Calculated properties

At the DFT-PBE level, B2 MnNi (using the NiAl cell parameters) shows a D(E) averaged from about 0.2 eV below to about 0.2 eV above E_F of 0.740 states/eV per atom, a spin polarization near E_F of -63.39 % and a max. atomic spin moment m_s of 3.453 μ_B.
At the DFT-PBE level, WMoC2 (P63/mmc) (-1.5% biaxial strain in the (0001) plane) shows a D(E) averaged from about 0.2 eV below to about 0.2 eV above E_F of 0.267 states/eV per atom.
According to DFT (LDA), cubic GaMn3N (Pm-3m) has a D(E) averaged from about 0.2 eV below to about 0.2 eV above E_F of 0.718 states/eV per atom, a spin polarization near E_F of -25.67 % and a max. atomic spin moment m_s of 0.972 μ_B. As measured, it has an ordered moment of 2.34 μB (cubic, for Mn, 4.2 K).
At the DFT-PBE level, cubic MnSe (Fm-3m) (at p = 3 GPa) shows a D(E) averaged from about 0.2 eV below to about 0.2 eV above E_F of 0.616 states/eV per atom, an average v_F of 5.675 10⁵ m/s, a spin polarization near E_F of -25.90 % and a max. atomic spin moment m_s of 4.017 μ_B.
At the DFT (LDA) level, trigonal ReS4Sn (P3m1) (at p = 1.5 GPa) shows a D(E) averaged from about 0.2 eV below to about 0.2 eV above E_F of 0.499 states/eV per atom, a spin polarization near E_F of 56.59 % and a max. atomic spin moment m_s of 0.658 μ_B.
At the DFT (LDA) level, 1T-Te2Ti (-1.2% strain applied along the [1-100] axis) shows a D(E) averaged from about 0.2 eV below to about 0.2 eV above E_F of 0.459 states/eV per atom, an average v_F of 4.611 10⁵ m/s, a ΔE vs. the undeformed cell of 0.962 meV per atom and an applied uniaxial stress (σ > 0 for tension) of -0.995 GPa.
At the r2SCAN+D4 level, In2GaTe2Se (Immm) (at 1 GPa) shows a D(E) averaged from about 0.2 eV below to about 0.2 eV above E_F of 0.337 states/eV per atom.
At the WC level, monoclinic ordered Ta0.75Nb0.25C (C2/m) shows a D(E) averaged from about 0.2 eV below to about 0.2 eV above E_F of 0.341 states/eV per atom.